At the harmonic transition-state theory on RPBE//rev-vdW-DF2 level, the elementary step MoNBr* + H* → MoN* + HBr* on β-Mo2N(001) with mixed Mo/N termination (remark: the path's real top is probably higher; only an estimate, as no saddle converged) shows a log10 of the forward rate constant in s⁻¹ (200 °C, per site at unit coverages) of -15.2, a log10 of the forward rate constant in s⁻¹ (300 °C, per site at unit coverages) of -10.0 and a log10 of the forward rate constant in s⁻¹ (400 °C, per site at unit coverages) of -6.4.
At the rev-vdW-DF2//r2SCAN+rVV10 level, pyridine adsorbed on fluorinated anatase TiO2(001), with 4.7 terminal F per nm² (non-dissociative adsorption, θ = 0.78 nm⁻²) (remark: not checked against measurements; the real surface's reconstruction is left out) shows an adsorption energy (negative if bound) of -1.23 eV.
According to r2SCAN (VASP), substitutional La solute on the Ag site at a coherent (111) twin boundary in silver (space group Fm-3m, #225) has a Bader charge of La (on the site nearest the fault plane) of 1.4 e, a shortest La-Ag distance (on the site nearest the fault plane) of 3.018 Å, a displacement of La off its site (on the site nearest the fault plane) of 0.00 Å, a Bader charge of La (far from the fault) of 1.4 e, a shortest La-Ag distance (far from the fault) of 3.016 Å and a displacement of La off its site (far from the fault) of 0.00 Å.
According to HSE06 on r2SCAN geometries, an H atom (neighbours Ga at 1.55 Å (which has 3 O); nearest O at 2.47 and 2.66 Å) at an O vacancy holding one H (charge +1; as H on metal; the missing O was bonded to 3 Ga; nearest metals Ga at 1.8 Å, Ga at 2.1 Å, Ga at 2.9 Å, Ga at 3.1 Å and Ga at 3.7 Å) in amorphous Ga-Zn-O with Ga:Zn = 5:1 (remark: such values missed their lab check, which had only other elements; a learned potential made the glass; includes a lasting rearrangement of the glass) has a quadrupole coupling C_Q of ²H of 0.076 MHz and a field-gradient asymmetry η of 0.07.
At the ωB97X-D3(BJ) level, gaseous In(SiF3)F2 shows a dipole moment of 2.52 D.
According to DD-r2SCAN, the aluminum–boron complex (Al_Si–B_Si) in 3C-silicon carbide (lowest-energy configuration for each charge state) (remark: the pair may not be bound; not checked against measurements) has a transition level above valence band (-1/-2) of 1.18 eV, a pressure coefficient of the transition level's height above the valence band (-1/-2) of 3 meV/GPa and a pressure coefficient of the transition level's depth below the conduction band (-1/-2) of -5 meV/GPa.
At the DFT-HSE06 level, As on Si's site near the interface of SiO2 on Si(001) (model 3) (1.6 Å from interface 2 in a-SiO2, coordinated by 4 O) (remark: one site in one model) shows a net spin moment (charge state 0) of 1 μB, a length of the As atom's shortest bond, to O (charge state 0) of 1.757 Å, an intrinsic atomic orbital (IAO) charge of the As atom (charge state 0) of 1.33 e and a largest Hirshfeld spin of one atom, on Si (charge state 0) of 0.49 μB.
At the HSE06 ΔSCF on r2SCAN+rVV10 geometries level, a Ge atom (in Cl2Ge; bonded to 2 Cl, and to 2 O of the surface) of the adsorbed product of the step O-H* + O-GeCl3* → (O)2GeCl2* + HCl (earlier: GeCl4 binds at O-H and loses Cl as HCl) on a-SiO2 with OH coverage of 4.1 nm⁻² (surface coverage 0.69 nm⁻²) (remark: not checked against measurements; one small patch, and a learned potential made the glass; the surface is metastable, as it has a lower form; a 3p hole stands in for the 3d one; the product may have lower forms) shows a core-level Ge 3d5/2 binding-energy shift (relative to Ge bonded to 4 Cl in gaseous GeCl4) of -0.83 eV.
At the HSE06 ΔSCF on r2SCAN geometries level, an O atom (neighbours Ga at 1.81 Å (which has 4 O), Ga at 1.92 Å (6 O), Ga at 1.94 Å (5 O)) in amorphous In-Ga-Zn-O (In:Ga:Zn = 1:4:1) (pristine, quenched model 4) (remark: not checked against measurements; a learned potential made the glass) shows a core-level O 1s binding-energy shift (relative to its element's mean in the defect-free film) of 0.17 eV.
According to r2SCAN ΔSCF, an O atom (neighbours Zn at 2.04 Å (which has 3 O), In at 2.10 Å (6 O), In at 2.15 Å (5 O); 2.36 Å from the defect) at an O vacancy with one H 2.2 Å away (charge -1; as H on metal; the missing O was bonded to 2 In and 1 Zn; the metals nearest to the vacant site are Zn at 1.7 Å, In at 1.7 Å, In at 1.9 Å, Zn at 3.1 Å and Zn at 3.5 Å) in amorphous In-Zn-O with In:Zn = 1:1 (remark: not checked against measurements; a learned potential made the glass; it may ionize in a larger cell; metals trap two of the electrons, and in HSE06 such forms are almost never as stable as charge +1; without the cell's charged background, about 0.2 eV higher per unit of positive charge) has a core-level O 1s binding-energy shift (relative to its element's mean in the defect-free film) of -0.57 eV.
At the r2SCAN+rVV10//rev-vdW-DF2 level, the reaction CoCp2(g) + 1/3 (CH3)2NNH2(g) → Co(s) + 2 CpH(g) + 2/3 HCN(g) (remark: this method missed its lab check, putting depositions too far uphill) shows an electronic reaction energy of 0.87 eV, a reaction free energy with each gas at 1 bar (200 °C) of -0.25 eV, a reaction free energy with each gas at 1 bar (300 °C) of -0.46 eV and a reaction free energy with each gas at 1 bar (400 °C) of -0.67 eV.
At the r2SCAN on HSE06 geometries level, Ca on Al's site next to Ge on Al's site in α-Al2O3 (space group R-3c) (charge +2, spin 1, about C1 symmetry, nucleus: Ge with 6 O at 1.87 to 1.93 Å, part of the defect, 5.3 Å from the atom with the most spin) (remark: the isotropic part lacks core polarization) shows an isotropic ⁷³Ge hyperfine coupling a of 0.25 MHz and an axial ⁷³Ge hyperfine coupling b (A∥ = a + 2b) of -0.02 MHz.
At the DFT-r2SCAN level, an In atom (bonded to 5 O; 3.31 Å from the defect) at an O vacancy holding one H (charge +1; as H on metal; the missing O was bonded to 2 In, 1 Ga and 1 Zn; nearest metals Ga at 1.8 Å, Zn at 2.3 Å, In at 2.6 Å, In at 2.9 Å and In at 3.1 Å) in amorphous In-Ga-Zn oxide (In:Ga:Zn = 3:1:1) (remark: such values missed their lab check, which had only other elements; a learned potential made the glass; the sign means little, as η is near 1) shows a quadrupole coupling C_Q of ¹¹⁵In of 124 MHz and a field-gradient asymmetry η of 0.92.
According to PBEsol on HSE06 geometries, a cobalt dopant on a boron site in c-boron nitride (charge +1, spin 1/2, about Cs symmetry, nucleus: N with 3 B at 1.56 to 1.57 Å and 1 Co at 1.75 Å, 1.75 Å from the atom with the most spin, mean of 2 alike) has an isotropic ¹⁴N hyperfine coupling a of -1.25 MHz, an axial ¹⁴N hyperfine coupling b (A∥ = a + 2b) of -1.22 MHz, a quadrupole coupling eQVzz/h of ¹⁴N of 1.76 MHz and a net spin on the atom (in its Voronoi cell) of 0.002 electrons.
At the DFT-PBEsol level, a single Pd adatom at a close-packed step of Rh(100) shows a distance to the nearest Rh atom (at the step's foot) of 2.59 Å, a Bader charge (at the step's foot) of -0.07 e and a magnitude of its Hirshfeld spin moment (at the step's foot) of 0.00 μB.
At the RPBE level, a single Rh adatom on the Pt(111) surface (remark: the same calculation in r2SCAN+rVV10 missed its lab check on barriers) shows a hopping diffusion barrier in the easiest direction of 0.227 eV.